Simulation summary

## Sr3As4 in Fdd2
r²SCAN+rVV10 shifted to the HSE06 gap results
refractive index at 589 nm (along a): 4.62
refractive index at 589 nm (along b): 3.35
refractive index at 589 nm (along c): 3.07

## TlBa2Cr2F11 in I4/mmm
r²SCAN+U shifted to the HSE06 gap results
refractive index at 589 nm (across c): 1.57
refractive index at 589 nm (along c): 1.56

## Hg3ZrSe2Cl6 in P-3m1
r²SCAN+rVV10 shifted to the HSE06 gap results
refractive index at 589 nm (across c): 2.26
refractive index at 589 nm (along c): 2.16

## marcasite-type sodium hyperoxide
r²SCAN shifted to the HSE06 gap results
refractive index at 589 nm (along a): 1.59
refractive index at 589 nm (along b): 1.58
refractive index at 589 nm (along c): 1.48